formula & case & method & density of states within about 0.2 eV of the Fermi level [states/eV per atom] & mean Fermi velocity [10⁵ m/s] & Drude plasma energy (mean over directions) [eV] & Drude plasma energy (in the basal plane) [eV] & Drude plasma energy (along c) [eV] & resistivity times mean free path, ρλ (mean over directions) [10⁻¹⁶ Ω m²] \\
\hline
B2 ScAg & uniaxial [001] strain of +2% & PBEsol & 0.842 & 4.409 & 5.022 & 4.979 & 5.106 & 10.13 \\